Q: What does r2SCAN+rVV10 give for NaAuThSe3 in Cmcm?
A: The electrons per atom (filled shells, Au 5d) is 9.6, the band centre from the valence band top (filled shells, Au 5d) is -3.83 eV, the electrons per atom (filled shells, Th 6d) is 2.4, the electrons per atom (filled shells, Th 5f) is 0.6, the band centre from the valence band top (filled shells, Th 5f) is -1.33 eV and the electrons per atom (filled shells, Se 4p) is 4.6.